Simulation summary

According to GGA-PBE, a 2D sheet of In₂TeS (remark: doubtful: the cell and its end members may not have kept one structure) has a mixing enthalpy ΔH_mix with respect to InTe and InS in the same 2D structure of 11.22 meV atom⁻¹.
At the PET-OMat-S (machine-learned potential) level, a 2D sheet of In₃Te₂S (remark: doubtful: the cell and its end members may not have kept one structure) shows a mixing enthalpy ΔH_mix with respect to InTe and InS in the same 2D structure of 5.834 meV atom⁻¹.
According to GGA-PBEsol, a 2D sheet of In₆TeS₅ (remark: doubtful: it includes the strain energy of another functional's geometry) has a mixing enthalpy ΔH_mix with respect to InTe and InS in the same 2D structure of 8.196 meV atom⁻¹.